First-principles data

Within GGA-PBEsol, In<sub>4</sub>BP<sub>5</sub> (space group I-4m2, no. 119) is found to have an elastic stiffness coefficient c<sub>33</sub> of 122.4 GPa, an elastic stiffness coefficient c<sub>44</sub> of 42.34 GPa, a Poisson's ratio (Voigt–Reuss–Hill average) of 0.302, a Vickers hardness (empirical model) of 5.233 GPa, a longitudinal wave velocity of the polycrystalline aggregate of 5.112 km/s and a polycrystalline transverse sound velocity of 2.721 km/s. Cu<sub>3</sub>Pt<sub>5</sub> (space group P4/mmm, no. 123) was studied in r²SCAN, where its elastic stiffness coefficient c<sub>33</sub> equals 256.7 GPa, its elastic stiffness coefficient c<sub>44</sub> equals 86.86 GPa, its Poisson's ratio (Voigt–Reuss–Hill average) equals 0.367, its longitudinal wave velocity of the polycrystalline aggregate equals 4.270 km/s, its polycrystalline transverse sound velocity equals 1.960 km/s and its elastic-constant Debye temperature T<sub>D</sub> equals 273.3 K. Sr<sub>2</sub>TeI<sub>2</sub> (space group R-3m, no. 166) was studied in rVV10, where its elastic stiffness coefficient c<sub>33</sub> equals 26.31 GPa, its elastic stiffness coefficient c<sub>44</sub> equals 9.54 GPa and its Poisson's ratio (Voigt–Reuss–Hill average) equals 0.282. LiPt<sub>5</sub> (space group P4/mmm, no. 123) (lattice parameters set to Pt<sub>5</sub>Cu values) was studied in r²SCAN, where its elastic stiffness coefficient c<sub>33</sub> equals 111.0 GPa, its elastic stiffness coefficient c<sub>44</sub> equals 69.76 GPa, its Poisson's ratio (Voigt–Reuss–Hill average) equals 0.315, its longitudinal wave velocity of the polycrystalline aggregate equals 3.338 km/s, its polycrystalline transverse sound velocity equals 1.736 km/s and its elastic-constant Debye temperature T<sub>D</sub> equals 236.2 K.